Computed values

| compound | symmetry | functional | result |
|---|---|---|---|
| BiSb₂Te₃ | P3̄m1 | r²SCAN+rVV10 | elastic constant C11 77.7 GPa; elastic constant C12 21.1 GPa; elastic constant C13 21.7 GPa; elastic constant C33 33.6 GPa; elastic constant C44 26.3 GPa; elastic constant C14 -14.1 GPa |
| C₉H₆EuN₃O₇ | P1̄ | r²SCAN+rVV10 | elastic constant C11 38.1 GPa; elastic constant C12 25.8 GPa; elastic constant C13 19.5 GPa; elastic constant C22 59.5 GPa; elastic constant C23 23.1 GPa; elastic constant C33 66.8 GPa |
| CMoSi₂VY₂ | Cm | r2SCAN | elastic constant C11 272 GPa; elastic constant C12 113 GPa; elastic constant C13 65.8 GPa; elastic constant C22 196 GPa; elastic constant C23 91.5 GPa; elastic constant C33 248 GPa |
| MnNiO₆Sm₂ | P2₁/c | r²SCAN+U | elastic constant C11 295 GPa; elastic constant C12 151 GPa; elastic constant C13 131 GPa; elastic constant C22 246 GPa; elastic constant C23 125 GPa; elastic constant C33 324 GPa |